First-principles data

When H2S/ZrN(100), clean surface (coverage 0.73 × 10¹⁴ cm⁻², molecular state) is calculated with rev-vdW-DF2 (remark: the program warned about an electronic state; at best metastable, as a reacted form is lower in r2SCAN+rVV10), the shortest S-Zr bond length between adsorbate and surface is 2.83 angstrom.
We ran r²SCAN+rVV10 on EtSH adsorbed on fluorinated monoclinic ZrO2(-111), with 18.0 F per nm² (coverage 0.75 × 10¹⁴ cm⁻², molecular state) (remark: the surface is metastable, as it has a lower form; a bond of the surface opens) and found that its shortest S-Zr bond length between adsorbate and surface is 2.93 angstrom.